First-principles data

PET-MAD-S 1.6 (machine-learned potential) run on HfSn3S8 (space group R-3m) finished: energy of mixing from SnS2 and HfS2 in the Fd-3m structure = 29.35 meV/atom